r2SCAN+rVV10 gives La5Bi4Te in Immm a CIELAB lightness of 68, an a* (CIELAB colour) of 0.00, a yellowness (b*) of 0.00 and a CIELAB chroma of 0.00.
r²SCAN gives CaYMg14 in P4/mmm, tetragonal a principal EFG component Vzz at the Ca site of 0.20 ×10²¹ V/m², a Ca-site field-gradient asymmetry parameter of 0.00, a magnitude of e²qQ/h at the Ca site of 0.200 MHz, a highest pure quadrupole resonance frequency of calcium of 0.043 MHz, a principal EFG component Vzz at the Y site of 1.77 ×10²¹ V/m² and an Y-site field-gradient asymmetry parameter of 0.00.
r2SCAN+U shifted to the HSE06 gap gives Ba2NiPoO6 in C2/m an index of refraction at 12° to the a-axis for a wavelength of 589 nm of 2.30, a refractive index along the b axis at 589 nm of 2.31 and a refractive index (589 nm, 33° from c) of 2.33.
r2SCAN+U gives Ba4NpTa3O12 in Im-3m, cubic a maximum sphere-projected spin moment of 2.65 μB.
r²SCAN predicts that PbBiO2Br in Cmcm has an E_f of -1.34 eV per atom.
r²SCAN predicts that Ni3Pt2 in P-1, triclinic has a magnetic moment of 0.65 μ_B/atom.
HSE gives PaSnBr6 in C2/m, monoclinic a calculated direct band gap of 3.10 eV.
r²SCAN predicts that CsZnAcF6 in Imma, orthorhombic has a V/N of 18.3 Å^3/atom.
r2SCAN+U gives CsFeOsO6 in P312, trigonal an E_f of -1.39 eV per atom.
r²SCAN gives Na2ZnSi2O6 in C2/c, monoclinic an elastic constant C11 of 108 GPa, an elastic constant C12 of 55.2 GPa, an elastic constant C13 of 59.8 GPa, an elastic constant C22 of 125 GPa, an elastic constant C23 of 51.9 GPa and an elastic constant C33 of 148 GPa.
r2SCAN+rVV10 predicts that C6S4I4 in P-1, triclinic has a V/N of 24.0 Å^3/atom.
r2SCAN+rVV10 shifted to the HSE06 gap predicts that Cs2CuI2Cl4 in I4/mmm, tetragonal has a long-wavelength refractive index of 2.06, an optical dielectric constant of 4.26, a refractive index at a wavelength of 589 nm of 2.29, a static electronic birefringence of 0.380, a birefringence value (Δn) at λ = 589 nm of 0.480 and an absorption threshold for vertical transitions at α = 1 μm⁻¹ of 2.23 eV.
r²SCAN predicts that K2BP2O8 in I-42d has a magnetic moment of 0.08 μ_B/atom.
r2SCAN+rVV10 predicts that SrPdSb2 in Cmcm, orthorhombic has a DOS at the Fermi level of 0.36 per eV per atom.
r²SCAN predicts that V3Fe2Al2 in R-3m, rhombohedral has a plasma energy of 1.71 eV, a Fermi-surface rms average of vF of 1.87 ×10⁵ m/s, a figure of merit ρ0λ of 34.2 ×10⁻¹⁶ Ω m², an ωp,min of 0.87 eV, a highest plasma frequency ωp in any direction of 2.01 eV and a resistivity × MFP along the best axis of 25.2 ×10⁻¹⁶ Ω m².
r²SCAN predicts that Pd4Al3Si in R3, rhombohedral has an E_f of -0.82 eV per atom.